Calculated properties

When Sr2Mn3As2O2 in I-4m2 is calculated with r2SCAN (remark: without LO-TO splitting), the maximum zone-center phonon frequency (no LO-TO splitting) is 465 cm⁻¹. We ran rev-vdW-DF2 on Cd1 Hg2 Se1 Te2 in Imm2 (external pressure of 3 GPa) (remark: without LO-TO splitting) and found that its maximum zone-center phonon frequency (no LO-TO splitting) is 187 cm⁻¹. We ran r2SCAN on wurtzite cadmium(II) sulfide (uniaxial [11-20] strain of -1%) and found that its average lateral strain is 0.362 %. When ordered AlAs0.2Sb0.8 in R3m (uniaxial [1-100] strain of +1%) is calculated with PET-OMat-S (machine-learned potential) (remark: without LO-TO splitting), the maximum zone-center phonon frequency (no LO-TO splitting) is 347 cm⁻¹.